Simulation summary

SnCa$_2$Se$_4$ in No. 55, (010) slab, 11.7-Å-thick slab / r2SCAN+SOC / ionization energy: 5.33 eV
GeSi$_4$ in No. 141, (001) slab, d$_{slab}$ = 20.5 Å, hydrogen termination / DFT (r2SCAN) / ionization energy: 4.87 eV
AcOH in No. 166, (10$\bar{1}$0) slab, 7.2-Å-thick slab / BEEF-vdW / ionization energy: 4.66 eV
Mg$_5$SrP$_4$ in No. 164, (11$\bar{2}$0) slab, 8.4-Å-thick slab / DFT (LDA) / ionization energy: 4.52 eV
TlHCl$_2$ in No. 11, 2D slab, 3-layer stack / DFT (LDA) / ionization energy: 6.62 eV
Zn$_4$HgSTe$_4$ in No. 160, (11$\bar{2}$0) slab, 4.3-Å-thick slab / r2SCAN+rVV10 / ionization energy: 5.66 eV
Ag$_2$KRbTe$_2$ in No. 164, (11$\bar{2}$0) slab, 9.5-Å-thick slab / HSE12s / ionization energy: 4.90 eV
SnZrS$_2$Se$_2$ in No. 31, 2D slab, 3-layer stack / DFT (PBEsol) (remark: doubtful) / ionization energy: 6.19 eV
Cs2TlVSe4 in I-42m, (100) surface, 4.2 Å film / DFT (PBEsol) / ionization energy: 5.04 eV
WO$_2$F$_2$ (tungsten difluoride dioxide) in No. 9, 2D slab, 2-layer stack / DFT (LDA) / ionization energy: 9.01 eV
CsO$_3$ (cesium ozonide) in No. 14, (001) slab, 7.7-Å-thick slab / rVV10 (remark: doubtful: the cells may differ in a second way, such as a distortion that only some of them made, so their differences needn't come from the stated change) / ionization energy: 4.11 eV
In6P5As in C2, (100) surface, 6.3 Å film / r2SCAN+D3(BJ)-ATM / ionization energy: 5.31 eV